DFT results

Ta (Im3̄m), Cu interstitial by optB86b-vdW on r2SCAN geometries (remark: not checked against measurements) → solution energy (against bulk Cu) 3.71 eV
non-crystalline SiO₂, one CO molecule, at one cell's lowest site, centred 3.26 Å from the nearest atom of the undisturbed glass, closest contact C to O 3.16 Å by r2SCAN+rVV10 (remark: not checked against measurements; a learned potential made the glass) → solution energy (from the free gas, negative if bound) -0.29 eV, zero-point correction to the solution energy 0.02 eV
added Zn atom in a-Si₄O₅N₂, charge +1, Fermi level at mid-gap, mean over cells' lowest sites by DD-PBE0 on r2SCAN geometries (remark: not checked against measurements; a learned potential made the glass; charge or spin leaves the guest in some cells) → solution energy (against a free Zn atom) -0.25 eV
Si₃₆O₇₅H₆ model of amorphous SiO₂ with a 1:6 OH-to-Si ratio, one N2 molecule, at one cell's lowest site, centred 3.08 Å from the nearest atom of the undisturbed glass, closest contact N to H 2.91 Å by PBE0-D3(BJ) on r2SCAN+rVV10 geometries (remark: not checked against measurements; the glass is a bond-switching model) → solution energy (from the free gas, negative if bound) -0.23 eV
interstitial Sn impurity in hydrogenated silicon nitride dielectric (amorphous SiN:H, [H] = 20 at.%), charge 0, mean over cells' lowest sites by DFT-r2SCAN (remark: not checked against measurements; the glass is a bond-switching model; the guest binds to a flaw of the glass in some cells) → solution energy (against bulk Sn) 1.51 eV, solution energy (against a free Sn atom) -1.61 eV
TiAl (P4/mmm), B interstitial, most stable site, B next to 2 Al and 4 Ti, B taken from B2H6 with release of H2 by r2SCAN+rVV10 on rescaled r2SCAN geometries (remark: not checked against measurements; run without spin, though r2SCAN would give the crystal moments) → solution energy (without zero-point energy) 0.12 eV, solution energy (with zero-point energy from r2SCAN) -0.20 eV
an extra Ru atom in amorphous Y2Si2O7, charge -1, Fermi level at mid-gap, mean over cells' lowest sites by r2SCAN+rVV10 on r2SCAN geometries (remark: not checked against measurements; a learned potential made the glass) → solution energy (against bulk Ru) 4.60 eV, solution energy (against a free Ru atom) -2.07 eV
non-crystalline AlN, one H2O molecule, at one cell's lowest site, centred 2.15 Å from the nearest atom of the undisturbed glass, closest contact H to N 1.44 Å by r2SCAN+rVV10 (remark: not checked against measurements; a learned potential made the glass; for the intact gas, which may also react with the glass) → solution energy (from the free gas, negative if bound) 0.32 eV, zero-point correction to the solution energy 0.08 eV
MoSi₂ (I4/mmm), Sn-on-Si substitution by RPBE on r2SCAN geometries (remark: not checked against measurements; may not be converged with the cell's size) → solution energy (against bulk Sn and bulk Si) 2.05 eV
Ni₂Si (Pnma), C trapped at a vacancy of Si, C next to 6 Ni, including the vacancy's formation, C taken from diamond, removed Si referred to the pure element by DFT-r2SCAN (remark: not checked against measurements) → solution energy (without zero-point energy) 3.46 eV
added Li atom in a-Si₃N₄, charge +1, Fermi level at mid-gap, mean over cells' lowest sites by PBEsol on r2SCAN geometries (remark: not checked against measurements; a learned potential made the glass; the guest binds to a flaw of the glass in some cells; the glass settled further in some cells) → solution energy (against bulk Li) -1.49 eV, solution energy (against a free Li atom) -3.17 eV
added Cu atom in a-LaAlO₃, charge +1, Fermi level at mid-gap, mean over cells' lowest sites by r2SCAN+rVV10 on r2SCAN geometries (remark: not checked against measurements; a learned potential made the glass) → solution energy (against bulk Cu) 0.87 eV, solution energy (against a free Cu atom) -3.27 eV